1. Zr5Co4Ni (space group P4/mmm), bands: pbesol: PBEsol+Gutzwiller Gutzwiller mass enhancement m*/m 1.18, Gutzwiller linear specific-heat coefficient γ per f.u. 28.9 mJ/(mol K²), RMS local magnetic moment along one axis on the most magnetic site (Gutzwiller approximation) 1.46 μB
2. SrPd2Ge2 (space group I4/mmm): r²SCAN+Gutzwiller Gutzwiller mass enhancement m*/m 1.00, RMS local magnetic moment along one axis on the most magnetic site (Gutzwiller approximation) 0.619 μB
3. V2RuPt (space group Cmmm), bands: pbesol: PBEsol+Gutzwiller Gutzwiller mass enhancement m*/m 1.11, Gutzwiller linear specific-heat coefficient γ per f.u. 6.8 mJ/(mol K²), RMS local magnetic moment along one axis on the most magnetic site (Gutzwiller approximation) 1.759 μB
4. hexagonal Fe₃Rh (space group P-6m2), bands: pbesol: PBEsol+Gutzwiller Gutzwiller mass enhancement m*/m 1.33, Gutzwiller linear specific-heat coefficient γ per f.u. 21.1 mJ/(mol K²), RMS local magnetic moment along one axis on the most magnetic site (Gutzwiller approximation) 1.92 μB
5. tetragonal Si₂Tc₂Th (space group I4/mmm): r²SCAN+Gutzwiller Gutzwiller mass enhancement m*/m 1.04, RMS local magnetic moment along one axis on the most magnetic site (Gutzwiller approximation) 1.60 μB
6. tetragonal Mo₄O₁₁Sr₄ (space group P4/mmm): r²SCAN+Gutzwiller Gutzwiller mass enhancement m*/m 1.09, RMS local magnetic moment along one axis on the most magnetic site (Gutzwiller approximation) 1.686 μB
7. orthorhombic B₄Mo₂Ti₃W (space group Amm2): r²SCAN+Gutzwiller Gutzwiller mass enhancement m*/m 1.04, Gutzwiller linear specific-heat coefficient γ per f.u. 6.0 mJ/(mol K²), RMS local magnetic moment along one axis on the most magnetic site (Gutzwiller approximation) 1.67 μB
8. orthorhombic Pt₅Ti₂V (space group Ibam), u: 4.9: r²SCAN+Gutzwiller with U = 4.9 eV Gutzwiller mass enhancement m*/m 1.08, RMS local magnetic moment along one axis on the most magnetic site (Gutzwiller approximation) 1.775 μB